We ran HSE06 on Bi3Ru3O11 [No. 201] and found that its theoretical E_g^dir is 0.53 eV. We ran r2SCAN+U on AgCo3(HPO4)2(PO4) [C2/c] and found that its theoretical bandgap is 3.16 eV. When La2IrZn5 [Cmcm] is calculated with r2SCAN, the width of the hyperbolic frequency range is 0.00 eV and the average interband ε₂ between 800 and 2500 nm is 58. We ran r2SCAN on hcp Gd [No. 194] and found that its Gd 5d electron count per atom (filled states) is 2.1, its E_F-referenced center of mass of the occupied Gd 5d partial DOS is -1.17 eV, its Gd 4f electron count per atom (filled states) is 7.0 and its E_F-referenced center of mass of the occupied Gd 4f partial DOS is -5.77 eV. We ran r2SCAN on Y2Pd5Zn5 [No. 47] and found that its Y 4d PDOS at E_F (states/eV/Y atom) is 0.91, its Pd 4d PDOS at E_F (states/eV/Pd atom) is 0.18 and its Zn 3d PDOS at E_F (states/eV/Zn atom) is 0.012. When CaLa5S6 [No. 12] is calculated with r2SCAN+rVV10, the interband ε_2 at 0.5 eV is 46, the interband ε_2 at 0.75 eV is 10, the interband ε_2 at 1 eV is 4.2, the interband ε_2 at 1.25 eV is 2.4, the interband ε_2 at 1.5 eV is 1.7 and the interband ε_2 at 2 eV is 1.5. We ran r2SCAN+rVV10 on RbTlRhCl6 [No. 149] and found that its E_hull is 107 meV atom⁻¹, its energy of cohesion is 3.08 eV per atom, its volumetric mass density is 3.64 g/cm3 and its ΔH_f (incl. SOC) is -1.193 eV per atom. We ran r2SCAN on sinoite (Si2ON2) and found that its electron effective mass along the a axis is 0.44 m_0, its electron effective mass along c is 0.47 m_0 and its b-axis electron effective mass is 0.50 m_0.